1. Pt3Ir6Zr2Hf [C2/m]: r²SCAN ρ_calc 18.61 g/cc, average nearest-neighbor distance ⟨d_NN⟩ 2.792 Å, lattice parameter along the a axis 9.657 Å, b-axis length 5.646 Å, unit-cell edge length c 6.872 Å, angle between the a and c axes of the conventional cell 91.05 °
2. NaRbS [P4/nmm]: HSE06 ρ_calc 2.779 g/cc, average nearest-neighbor distance ⟨d_NN⟩ 3.005 Å, lattice parameter along the a axis 4.704 Å, unit-cell edge length c 7.588 Å, average Rb-site bond length (9 nearest neighbors) 3.508 Å; vs lab value: a = 4.711, c = 7.56 Å (anti-PbFCl)
3. Cd2Si2P3Sb [C2]: r²SCAN ρ_calc 4.425 g/cc, average nearest-neighbor distance ⟨d_NN⟩ 2.372 Å, lattice parameter along the a axis 12.18 Å, b-axis length 5.809 Å, unit-cell edge length c 5.922 Å, angle between the a and c axes of the conventional cell 117.4 °
4. OsSbS [P21/c]: r²SCAN ρ_calc 10.20 g/cc, average nearest-neighbor distance ⟨d_NN⟩ 2.428 Å, lattice parameter along the a axis 6.242 Å, b-axis length 6.168 Å, unit-cell edge length c 6.256 Å, angle between the a and c axes of the conventional cell 111.5 °; vs lab value: density = 10.35 g/cm³ (arsenopyrite type, 298 K, X-ray density)
5. Rh2TaW3 [Fmm2]: r²SCAN ρ_calc 16.23 g/cc, average nearest-neighbor distance ⟨d_NN⟩ 2.584 Å, lattice parameter along the a axis 5.052 Å, b-axis length 8.685 Å, unit-cell edge length c 8.752 Å, average Ta-site bond length (5 nearest neighbors) 2.659 Å
6. In4AlPSb4 [R3m]: r²SCAN ρ_calc 5.201 g/cc, average nearest-neighbor distance ⟨d_NN⟩ 2.703 Å, lattice parameter along the a axis 4.490 Å, unit-cell edge length c 55.09 Å, average In-site bond length (4 nearest neighbors) 2.765 Å
7. Mo3NbTa [I4mm]: r²SCAN ρ_calc 11.34 g/cc, average nearest-neighbor distance ⟨d_NN⟩ 2.746 Å, lattice parameter along the a axis 3.198 Å, unit-cell edge length c 16.09 Å, average Nb-site bond length (8 nearest neighbors) 2.791 Å
8. IrCe6O12 [R-3]: GGA-PBEsol ρ_calc 7.497 g/cc, average nearest-neighbor distance ⟨d_NN⟩ 2.185 Å, lattice parameter along the a axis 10.02 Å, unit-cell edge length c 9.369 Å, average Ce-site bond length (7 nearest neighbors) 2.357 Å
9. CuPdLa2 [P4/mmm]: r²SCAN ρ_calc 7.595 g/cc, average nearest-neighbor distance ⟨d_NN⟩ 3.164 Å, lattice parameter along the a axis 3.680 Å, unit-cell edge length c 7.229 Å, average La-site bond length (8 nearest neighbors) 3.168 Å
10. ZrPbAg2S2Se2 [C2]: GGA-PBEsol ρ_calc 6.314 g/cc, average nearest-neighbor distance ⟨d_NN⟩ 2.518 Å, lattice parameter along the a axis 10.17 Å, b-axis length 7.101 Å, unit-cell edge length c 6.650 Å, angle between the a and c axes of the conventional cell 126.3 °
11. La3CdO [Pm-3m]: r²SCAN ρ_calc 6.890 g/cc, average nearest-neighbor distance ⟨d_NN⟩ 2.752 Å, lattice parameter along the a axis 5.084 Å, average Cd-site bond length (12 nearest neighbors) 3.595 Å
12. AgKCsSb [Ama2]: HSE06 ρ_calc 4.222 g/cc, average nearest-neighbor distance ⟨d_NN⟩ 3.233 Å, lattice parameter along the a axis 6.651 Å, b-axis length 8.522 Å, unit-cell edge length c 11.15 Å, average distance d_avg from K to the 15 nearest atoms 4.107 Å
13. PtW [Pmma]: r²SCAN ρ_calc 20.63 g/cc, average nearest-neighbor distance ⟨d_NN⟩ 2.738 Å, lattice parameter along the a axis 4.486 Å, b-axis length 2.738 Å, unit-cell edge length c 4.966 Å, average W-site bond length (12 nearest neighbors) 2.785 Å
14. Ge3SeS5 [R3]: r²SCAN+D3(BJ) ρ_calc 4.162 g/cc, average nearest-neighbor distance ⟨d_NN⟩ 2.411 Å, lattice parameter along the a axis 5.955 Å, unit-cell edge length c 17.82 Å, average Ge-site bond length (6 nearest neighbors) 2.428 Å
15. CuAu3 [P4/mmm]: r²SCAN ρ_calc 16.93 g/cc, average nearest-neighbor distance ⟨d_NN⟩ 2.728 Å, lattice parameter along the a axis 2.862 Å, unit-cell edge length c 7.834 Å, average Au-site bond length (12 nearest neighbors) 2.865 Å
16. Al6P5As [Pmm2]: r²SCAN ρ_calc 2.591 g/cc, average nearest-neighbor distance ⟨d_NN⟩ 2.378 Å, lattice parameter along the a axis 3.897 Å, b-axis length 11.70 Å, unit-cell edge length c 5.507 Å, average Al-site bond length (4 nearest neighbors) 2.387 Å